Computed values

## diffusion of the pair of substitutional B and a vacancy on Si sites along the Σ11 (113)[1-10] symmetric tilt grain boundary in fluorite CoSi2
RPBE results
remark: not checked against measurements; a lower path may exist
migration barrier E_m, [11̄0] direction: 1.85 eV
migration barrier E_m, [332̄] direction: 2.36 eV
minimum migration barrier over directions, relative to the bulk value: 0.49 eV
migration barrier in the easiest direction minus the bulk's, plus the segregation energy: -1.41 eV

## hydrogen-terminated germanium (111) with one Ge-H bond per top-layer atom, etch step (*Ge)Ge(OH)3 + H2O(g) → *GeH + Ge(OH)4(g) (H2O breaking the last Ge-Ge back bond), simulation cell of 1.25 nm²
r2SCAN+rVV10 results
remark: its k-points omit Γ, so the gap may be too wide
slab HOMO energy vs. vacuum before the reaction step: -4.81 eV
slab conduction band minimum (CBM) including surface states, relative to vacuum, before reaction: -3.32 eV
vacuum-referenced energy of the slab's highest occupied state after reaction and desorption of any volatile product: -4.69 eV

## V_Al defect in the interface region of Al₂O₃ on Al₀.₂₅Ga₀.₇₅N(0001), interface 1: Ga-polar Al₀.₂₅Ga₀.₇₅N(0001) against Al₂O₃, site 3.4 Å into Al₀.₂₅Ga₀.₇₅N with 4 N neighbours
HISS results
remark: one site in one model; the defect moves or rebonds away from this site; a broken-symmetry spin state; the same calculation in HSE06 missed its lab check
E(+3/+1) − E_V, with E_V of Al₀.₂₅Ga₀.₇₅N: 0.80 eV

## the reaction MoO2Br2* → MoO2Br* + Br* on Si-terminated tetragonal MoSi2(112) precovered with 6.5 Br per nm², 1.24 nm² cell
rev-vdW-DF2 results
remark: this method missed its lab check on clean surfaces' barriers; the layer has a lower arrangement that the search missed; the surface itself rearranges; no saddle, and the path may rise further
E_a,app along the proposed path (gas-phase reactant as reference): -1.11 eV

## copper dialuminide in I4/mcm, K_{Al}, Δμ_i ≤ 0 and vacancy E_f ≥ 0 as the only bounds on the rich limits, no limits from other compounds
optB86b-vdW on r2SCAN geometries results
remark: not checked against measurements
defect formation energy of dissolved K, Cu-rich chemical potentials, bulk K reference: 2.06 eV
defect formation energy of dissolved K, Al-rich chemical potentials, bulk K reference: 2.30 eV

## inward sulfur diffusion at TiSi₂(111) (C54 phase, Si-terminated), axes a < b < c, 1.5 S atoms/nm², from its most stable site up to 2.15 Å deep to that 2.15 to 4.3 Å deep
RPBE on rescaled rev-vdW-DF2 geometries results
remark: not checked against measurements; the clean surface is partly reconstructed; a host atom moved far off its site; metastable, as a structure with a displaced host atom lies lower; the saddle leads to a state with a displaced host atom; not the effective barrier, as the route passes a lower minimum that would trap the atom
energy of the saddle point relative to the starting site, without zero-point energy: 2.13 eV

## zinc-blende silicon carbide, Au_{C}, q = +1, n_def = 1 × 10²⁰ cm⁻³, no scattering by free carriers
HSE06 (partly with r2SCAN force constants) + T-matrix and Boltzmann transport results
remark: the same calculation in r2SCAN missed its lab check on dopants that give free carriers; the defect's scattering is probably a little low; rough, as its electronic state depends on the k-points; the force constants are rough
thermal conductivity (lattice part, 200 K): 165 W/(m K)
thermal conductivity (lattice part, 400 K): 126 W/(m K)
thermal conductivity (lattice part, 600 K): 101 W/(m K)

## aqueous cleavage of the Sn-O bond of Sn(CH3)2(OH)-OSn(OH)2CH3 (a cluster model of a tin-oxo resist) by F⁻, pathway with the entering group first bound to the metal, at 1 M etchant with 3 more explicit waters
r2SCAN-D4/SMD//B3LYP-D4 results
remark: this method missed its lab check; rough, as its top isn't a saddle; the metal has fewer neighbors than in many solids, so may react far more easily than its film; the metal may hold too few waters; ωB97M-V's barriers on metals are below measured ones; forms with a further bridge, which can be much lower, were left out
Gibbs free energy barrier at 25 °C (largest rise from the reactants or any preceding minimum): 27.8 kJ mol⁻¹
log10 of the reaction rate per bond in 1/s from the Eyring equation at 25 °C with 1 M etchant: 7.9

## ferroelectric o-phase (Pca21) Hf₀.₅Zr₀.₅O₂ (001) layer between two grounded Ti-terminated TiN (111) contacts, 8 cation planes thick, ordered alloy, rock-salt TiN strained to fit the film, abrupt single-domain model, polarization counted from cubic fluorite, with Nb in place of all the outermost cations and 1/2 O added for each outermost cation at its top interface, polarized toward the top interface
spin-polarized r2SCAN+rVV10 on geometries relaxed without spin results
remark: the same calculation in HSE06 missed its lab check
n-type SBH (polarization away from the interface): 0.94 eV
electron barrier height for polarization directed toward the interface: 1.33 eV
Φ_p (P pointing away from the interface): 3.68 eV
hole Schottky barrier height with polarization pointing toward the interface: 3.28 eV

## single He atom on a pristine freestanding 1H-MoTe₂ monolayer, sitting at its minimum in the opening
r2SCAN+rVV10 results
calculated band gap at Γ for a periodic sheet of 63 atoms: 0.77 eV

## F/a-SiO₂ at 4.1 F atoms nm⁻², Hf atom (bonded to 11 C and O, and to F of the surface) of intact adsorbed Hf(MeCp)2Me(OMe), adsorbed at an areal density of 0.69/nm²
r2SCAN ΔSCF on r2SCAN+rVV10 geometries results
remark: its lab check passed, but had no case like this; one small patch, and a learned potential made the glass; the surface is metastable, as it has a lower form; partly dissociated, with a bond stretched by over 18%; its calibration, in a metal, may not carry over; less sure for a transition metal in a compound
Hf 4f7/2 core-level binding energy (CLBE, from the surface's pre-adsorption vacuum level, aligned to one measured peak): 21.82 eV

## aluminum in Fm3̄m, P diffusing interstitially, highest saddle point along the three-dimensional migration path, P with 4 Al in its first coordination shell
r2SCAN meta-GGA results
QTAIM atomic charge q(P): -2.32 e
V_Bader(P): 23.7 Å3

## Si-terminated tetragonal WSi₂(112) with subsurface interstitial F, least tightly bound of 8 adsorbed F per cell (9.7 per nm²), incorporated at its most favorable site up to 2.15 Å into the slab, with the others kept on the surface
rev-vdW-DF2 results
remark: a host atom moved far off its site; metastable, as a structure with a displaced host atom lies lower
vertical offset of F above the highest atoms of the clean substrate: -1.99 Å
closest fluorine–silicon contact distance: 1.76 Å
closest fluorine–tungsten contact distance: 2.16 Å
d(F–F) to the nearest other atom of the adlayer: 4.35 Å
AIM atomic charge q_F: -0.92 e

## reaction Co(tmeda)Cl2* → CoCl2* + tmeda* on Co/Si-terminated CoSi(100) precovered with 20.5 Co per nm², 1.56 nm² cell, tmeda: tetramethylethylenediamine
harmonic transition-state theory on RPBE//rev-vdW-DF2 results
remark: may include the slab's own magnetism; an adsorbed state may be short-lived; it may split as it lands; only an estimate, as no saddle converged; may be too fast, as any rise to the separated fragments isn't counted
base-10 logarithm of the forward reaction rate constant in s⁻¹ at 200 °C: 13.0
base-10 logarithm of the forward reaction rate constant in s⁻¹ at 300 °C: 13.1
base-10 logarithm of the forward reaction rate constant in s⁻¹ at 400 °C: 13.1

## 2H-aluminum nitride, Hf_{Al}–B_{Al} pair, energetically preferred configuration in each charge state
HSE06 hybrid DFT results
remark: not checked against measurements
(1+/0) thermodynamic transition level above the valence band edge: 4.64 eV
pressure derivative of the (+1/0) level position above the valence-band maximum: 6 meV/GPa
∂(E_CBM − ε(+1/0))/∂P: 38 meV/GPa

## interstitial O near the interface of Al2O3 on GaN(0001), 0.2 Å into the amorphous Al2O3 from interface 2, the N face, (000-1), of GaN against Al2O3, bonded to 3 Al at charge 0, bonded to 4 Al at charge -2
HSE06 hybrid DFT results
remark: one site in one model; the defect moves or rebonds away from this site
net spin moment of the cell at charge 0: 0.00 μB
O–Al bond length, the shortest bond of the O atom, in charge state 0: 1.762 Å
intrinsic atomic orbital (IAO) partial charge of O in charge state 0: -0.89 e

## shorted metal-ferroelectric-metal structure of Pca2_1 Hf₀.₅Zr₀.₅O₂(001) with Mo(110) as top and bottom electrodes, 8 cation planes thick, ordered alloy, bcc Mo strained to fit the film, abrupt single-domain model, polarization counted from cubic fluorite, with V in place of all the outermost cations and 1/2 O added for each outermost cation at its top interface, polarized toward the top interface
LDA on r2SCAN+rVV10 geometries results
remark: the same calculation in HSE06 missed its lab check; sensitive to spin
n-type SBH (polarization away from the interface): 1.37 eV
electron barrier height for polarization directed toward the interface: 1.97 eV
Φ_p (P pointing away from the interface): 2.64 eV
hole Schottky barrier height with polarization pointing toward the interface: 2.03 eV

## F-43m SiGe host with beryllium incorporated at 1.56% of the silicon lattice positions (3.7×10²⁰ cm⁻³), ordered alloy, neutral dopants in a periodic supercell, undoped r2SCAN lattice parameters, without SOC
TASK on r2SCAN geometries results
remark: the same calculation in HSE06 missed its lab check
calculated carrier-induced bandgap shift at matched hole density (undoped host, uniform neutralising background): 0.018 eV
Drude effective mass of the pure host with as many valence-band holes on a homogeneous negative background: 0.294 mₑ
unscreened plasma energy of the pristine host with as many holes and a uniform compensating background charge: 1.85 eV

## amorphous ternary oxide containing indium and gallium in a mole ratio of 3 to 1, H atom (of a hydroxyl; nearest O at 1.002 and 1.71 Å; its O has Ga at 2.04 Å (which has 5 O), In at 2.17 Å (5 O), In at 2.49 Å (5 O)) at an O vacancy holding two H (charge +2; as one H on metal and a hydroxyl; the missing O was bonded to 3 In and 1 Ga; nearest metals Ga at 2.0 Å, In at 2.1 Å, In at 2.2 Å, In at 2.4 Å and In at 3.6 Å)
LAK on r2SCAN geometries results
remark: such values missed their lab check, which had only other elements; a learned potential made the glass
C_Q (e²qQ/h) of ²H: 0.189 MHz
asymmetry parameter η of the electric field gradient tensor: 0.05

## protonolysis reaction BBr(NH₂)₂(g) + NH₃(g) → B(NH₂)₃(g) + HBr(g)
r2SCAN-D4//ωB97X-D3(BJ) results
remark: the same calculation in ωB97M-V missed its lab check on activation energies
enthalpy of activation at 298 K (singlet pathway, from separated reactants): 11.8 kJ mol⁻¹

## niobium diboride in P6/mmm, Fᵢ, most favorable position, F 1-fold coordinated by B
r2SCAN meta-GGA results
remark: the real crystal is probably full of vacancies, unlike this ideal one
QTAIM atomic charge q(F): -0.92 e
V_Bader(F): 7.2 Å3

## bare GaN(10-10), O atom (in C3H7O; bonded to C, and to Ga of the surface) of reacted iPrOH (split into C3H7O (on Ga) and H (on N)), coverage 1.01 per nm²
r2SCAN ΔSCF on r2SCAN+rVV10 geometries results
remark: not checked against measurements; other products may be lower
ΔE_B(O 1s) relative to O bonded to H and C in the free 2-propanol molecule: -3.23 eV
initial-state part of the O 1s shift (relative to O bonded to H and C in gaseous iPrOH): -0.70 eV
final-state (screening) part of the O 1s shift (relative to O bonded to H and C in gaseous iPrOH): -2.53 eV

## β-gallium oxide, Fe_{Ga}–F_{O} pair, charge +1, spin 5/2, on the O site with 3 Ga at a mean 1.91 Å and the Ga site with 6 O at a mean 2.00 Å, about C1 symmetry, nucleus: O with 3 Ga at 1.87 to 2.12 Å and 1 Fe at 1.98 Å, 1.98 Å from the atom with the most spin
DD-PBE0 on HSE06 geometries results
Fermi contact hyperfine coupling a_iso of ¹⁷O: -12.6 MHz
uniaxial hyperfine constant b of the oxygen-17 nucleus (A∥ = a + 2b): -3.52 MHz
quadrupolar coupling constant χ of oxygen-17: -2.35 MHz
integrated spin magnetization in the atom's Voronoi volume: 0.127 electrons

## tantalum phosphide in I4₁md, free-standing 1.14 nm thick (001) film, thickness: 8 atomic layers, termination: asymmetric (Ta on top), adsorbate: N (ordered, top side only), coverage: 9 atoms/nm²
r2SCAN meta-GGA results
remark: not checked against measurements; for the clean film: magnetic here, unlike the bulk, perhaps spuriously
adsorption energy per N atom relative to ½ N₂ (negative = bound, no ZPE): -1.16 eV

## clean GaAs(111)B-(2×2) surface, reaction As4(g) → As4* (adsorption of a growth species), A = 1.66 nm² per surface cell
RPBE//r2SCAN+rVV10 results
remark: not checked against measurements
adsorption energy E(surface + adsorbate) − E(surface) − E(free adsorbate): 0.27 eV

## O vacancy with added F near the amorphous Hf₀.₅Zr₀.₅O₂/amorphous SiO₂ interface, 0.3 Å into the a-Hf₀.₅Zr₀.₅O₂ from interface 1
r2SCAN meta-GGA results
remark: one site in one model; a lower structure may be missing; not checked against measurements
E_b (positive if bound) vs. interstitial F 4.8 Å into amorphous SiO₂, E_F at the valence band maximum of amorphous Hf₀.₅Zr₀.₅O₂: 3.48 eV
E_b(F) referenced to F interstitial 4.8 Å inside a-SiO₂, bound > 0, E_F = midgap of a-Hf₀.₅Zr₀.₅O₂: 3.48 eV

## V_O + H + F complex near the a-Al₂O₃/a-SiO₂ interface, 0.6 Å into the a-Al₂O₃ from interface 1
HSE06 hybrid DFT results
remark: one site in one model; a lower structure may be missing; includes a wider rearrangement of the stack; not checked against measurements
E_bind (free H and F atom reference, >0 = bound), q = +2 in both initial and final states: 8.55 eV
E_b relative to isolated H and F atoms (positive if bound), E_F at the valence-band maximum of a-Al₂O₃: 8.55 eV

## NiSi(010) (clean surface, Pnma indexing, b = shortest axis), surface Ni atom (bonded to 4 Si, and to W of the adsorbate; 0.1 Å above the adsorbate-free surface's top heavy atom) beside intact adsorbed W(NtBu)2(NMe2)2, adsorbed at an areal density of 0.44/nm²
r2SCAN ΔSCF on r2SCAN+rVV10 geometries results
remark: its lab check passed, but had no case like this; the thin slab distorts; the surface is metastable, as it has a lower form; partly dissociated, with a bond stretched by over 18%
ΔBE(Ni 2p3/2) vs. the substrate peak: -0.43 eV
initial-state contribution to the substrate-referenced nickel 2p3/2 binding-energy shift: -0.39 eV
final-state (screening) contribution to the Ni 2p3/2 binding energy shift from the substrate line: -0.04 eV

## a-InGaZnO (In:Ga:Zn = 2:1:3), O atom (bonded to 1 In and 3 Zn; 2.82 Å from the defect) at interstitial H (charge -1; as H on metal; nearest metals Zn at 1.7 Å, In at 1.8 Å, Zn at 2.7 Å, Zn at 2.8 Å and Zn at 3.0 Å)
r2SCAN meta-GGA results
remark: such values missed their lab check; a learned potential made the glass; usually not the lowest form at this charge; includes a lasting rearrangement of the glass
C_Q(¹⁷O): -3.18 MHz
asymmetry parameter η of the electric field gradient tensor: 0.77

## cubic yttrium oxide, Cl_{O}, overall spin moment 1 μB when the defect charge is 0, 2 μB when it is -1
DD-r2SCAN results
(0/1-) thermodynamic transition level above the valence band edge: 5.89 eV
(0/1-) thermodynamic transition level below the conduction band edge: 0.93 eV

## Pt2Si in I4/mmm, free-standing 3.08 nm thick (001) film, 21 atomic layers, both faces Si-terminated, 300 K, current along [010]
r2SCAN meta-GGA results
remark: not checked against measurements
ballistic-limit G/W: 14.7 G₀/nm
G_ballistic/A: 0.369 ×10¹⁵ S/m²
specific ballistic conductance (G/A) divided by its bulk value: 0.743
conductivity relative to bulk at the same constant relaxation time: 0.532

## amorphous In-Ga oxide (In:Ga = 1:5), O atom (bonded to 1 In and 2 Ga at 1.82 to 2.05 Å), defect-free, quenched sample 6
HSE06 on r2SCAN geometries results
remark: such values missed their lab check; a learned potential made the glass
C_Q(¹⁷O): 5.43 MHz